- Fe3Sn (space group P63/mmc), (0001) surface, 8.5 Å film: PET-OMat-S (machine-learned potential) surface energy per unit area 1.45 J/m2
- HfTa2Nb3N6 (space group Pm), neutral antisite niobium on the tantalum sublattice (site 2 of 2), 24-atom cell: DFT-PBEsol average nearest-neighbor outward relaxation at the defect site 0.014 Å, largest displacement magnitude among host-lattice atoms 0.015 Å
- TaNbN2 (space group Pmma), neutral niobium vacancy, 32-atom cell, from the pure elements: DFT (LDA) (remark: doubtful: it includes the strain energy of another functional's geometry) formation enthalpy 2.38 eV
- Ga2Te2S (space group Cc): PBE+D3(BJ) maximum zone-centre phonon frequency ω_max of the modelled cell 315.6 cm⁻¹
- GaAl2 (space group C2/c), (001) facet, 9.2 Å film: DFT-PBEsol work function Φ 4.06 eV
- WMoSe3Te (space group P3m1), neutral selenium vacancy (site 2 of 3), 24-atom cell: PBE+D3(BJ) average nearest-neighbor outward relaxation at the defect site -0.078 Å, largest displacement magnitude among host-lattice atoms 0.096 Å
- ScTaB4 (space group Pmmm), niobium atom occupying a scandium lattice site, 1 in 4: DFT-PBE (remark: doubtful: it includes the strain energy of another functional's geometry) energy of substitution 0.80 eV
- InAlNSb (space group P3m1), (11-20) facet, 3.9 Å film: DFT-PBE ionization potential 5.05 eV